At the r²SCAN level, PdVZr2N [No. 123] shows a logarithmic volume derivative of the magnetic moment of 1.38 and a bulk modulus B of 175 GPa.

According to r²SCAN+rVV10, NpSe2BrCl [P-1] has a mean Bader basin volume V_Bader of Np of 19.3 Å3, a mean Bader basin volume V_Bader of Se of 31.3 Å3, a mean Bader basin volume V_Bader of Br of 36.3 Å3 and a mean Bader basin volume V_Bader of Cl of 30.0 Å3.

At the r²SCAN level, LaIrIn5 [P4/mmm] shows an abs. cross section per particle volume (small sphere in water, 400–700 nm) of 16 μm²/μm³ and an abs. cross section per particle volume (small sphere in water, 700–1350 nm) of 5.4 μm²/μm³.

At the r²SCAN level, Ru2MgBaGe2 [No. 99] shows a volume per atom of 22 Å^3/atom.

According to r²SCAN, ReSmBa2O6 [No. 225] has an abs. cross section per particle volume (small sphere in water, 400–700 nm) of 0.33 μm²/μm³ and an abs. cross section per particle volume (small sphere in water, 700–1350 nm) of 11 μm²/μm³.

According to r²SCAN, Pt3IrZr2Si4 [No. 115] has a Si 3p orbital occupancy per atom of 2.9 and an EF-referenced center of mass of the occupied Si 3p partial DOS of -4.81 eV.

At the r²SCAN+U level, U3Ce2O10 [No. 2] shows a mean Bader basin volume V_Bader of Ce of 15.7 Å3, a mean Bader basin volume V_Bader of U of 15.7 Å3 and a mean Bader basin volume V_Bader of O of 12.6 Å3.

At the r²SCAN level, Sc4O5 [No. 87] shows a Sc 3d orbital occupancy per atom of 1.5, an EF-referenced center of mass of the occupied Sc 3d partial DOS of -4.94 eV, an O 2p orbital occupancy per atom of 5.0 and an EF-referenced center of mass of the occupied O 2p partial DOS of -6.44 eV.

According to r²SCAN+rVV10, UAc2Cs3S6 [No. 12] has an electron effective mass of 0.53 m₀.

At the r²SCAN+rVV10 shifted to the HSE06 gap level, ruthenium(III) bromide [No. 59] shows a n (E ∥ a, λ = 589 nm) of 3.20, a b-axis refractive index at 589 nm of 2.30 and an index of refraction for c-polarized light (589 nm) of 2.27.

At the r²SCAN level, AlCuGe [No. 216] shows a volume per atom of 16 Å^3/atom.

At the r²SCAN level, RhNbB3 [No. 63] shows an average Bader charge of Nb of 1.48 e, an average Bader charge of Rh of -0.09 e and an average Bader charge of B of -0.46 e.

According to r²SCAN, Pt2Pd4Mg2B [No. 139] has a mean Bader basin volume V_Bader of Mg of 5.5 Å3, a mean Bader basin volume V_Bader of Pd of 18.0 Å3, a mean Bader basin volume V_Bader of Pt of 21.2 Å3 and a mean Bader basin volume V_Bader of B of 5.3 Å3.

According to r²SCAN + spin-orbit coupling, Co4CrHf [No. 216] has a μ₀M_spin of 1.45 T.

At the r²SCAN+rVV10 level, UYNa2Te4 [No. 10] shows a volume per atom of 32 Å^3/atom.

At the r²SCAN+U level, Pd4Cu3SrO12 [No. 204] shows a reflectance (λ = 450 nm) of 42 %, a reflectance (λ = 550 nm) of 41 %, a reflectance (λ = 633 nm) of 39 % and a reflectance (λ = 650 nm) of 39 %.

According to r²SCAN+U, Sr2GdCu2RuO8 [P4/mmm] has a Sr-site Vzz of 2.62 ×10²¹ V/m², a η of the EFG at Sr of 0.00, a Sr quadrupolar coupling magnitude of 19.4 MHz, a highest zero-field quadrupole resonance frequency of the Sr nuclei of 3.23 MHz, a Gd-site Vzz of -6.23 ×10²¹ V/m² and a η of the EFG at Gd of 0.00.

At the r²SCAN level, VRhPt14 [P4/mmm] shows a magnetization M of 0.1 μ_B/atom.

At the r²SCAN+rVV10 level, AuInS2 [Ibam] shows a shear modulus G of 13.4 GPa, an elastic modulus (E) of 34.9 GPa, a Poisson's ratio (μ) of 0.30, a volumetric mass density of 6.56 g/cm3, a bulk modulus B of 26.8 GPa and an A^U of 2.1.

At the r²SCAN level, MgTiPtCu [F-43m] (remark: metallic, and in good metals electrons carry most of the heat) shows a κel at 300 K from the Wiedemann–Franz relation of 19 W m⁻¹ K⁻¹, a bulk-to-shear modulus ratio of 2.68, a speed of sound (longitudinal) of 4.85 km s⁻¹, a transverse acoustic velocity of 2.42 km s⁻¹, an average sound velocity of 2.72 km s⁻¹, a Debye temperature θD of 328 K and a minimum lattice thermal conductivity of 0.89 W m⁻¹ K⁻¹.

At the r²SCAN shifted to the HSE06 gap level, Cu2Ca4SrN4 [No. 130] shows a long-wavelength refractive index of 2.47, an electronic contribution to the dielectric constant of 6.11, a refractive index n (λ = 589 nm) of 2.69, a long-wavelength birefringence of 0.236, a birefringence value (Δn) at λ = 589 nm of 0.505 and a direct absorption onset at α = 1 μm⁻¹ of 1.36 eV.

According to r²SCAN, V4Cr3Ga [P4/mmm] has a C11 of 195 GPa, a C12 of 57.7 GPa, a C13 of 44.0 GPa, a C33 of 201 GPa, a C44 of 66.1 GPa and a C66 of 79.1 GPa.

At the r²SCAN+rVV10 level, NH6B11O18 [No. 15] shows a hole effective mass mh* at 6° from [001] of 3.8 m₀, a hole eff. mass (b direction) of 25 m₀ and a m* of holes at 6° from the normal to (100) of 36 m₀.

According to r²SCAN, Mg3In2Sn [P4/mmm] has an abs. cross section per particle volume (small sphere in water, 400–700 nm) of 6.3 μm²/μm³ and an abs. cross section per particle volume (small sphere in water, 700–1350 nm) of 2.8 μm²/μm³.